First-principles data

crystal & space group & case & functional & remark & result \\
\hline
IrCuAl6 & P-6m2 & - & optB88-vdW & - & E_form -0.3 eV per atom \\
IrCuAl2 & P4mm & - & LDA (VWN) & - & mean density of states in a window of roughly ±0.2 eV centred on E_F 0.419 states/eV per atom; Fermi-surface average of v_F 4.175 10⁵ m/s \\
GaTe & - & atomically thin sheet, uniaxial strain ε_yy = +4%, y in-plane and ⊥ shortest lattice vector & DFT (r2SCAN) & doubtful & m_e* 0.26 m₀ \\
WCu5 & R-3c & - & RPBE & - & mean density of states in a window of roughly ±0.4 eV centred on E_F 0.693 states/eV per atom \\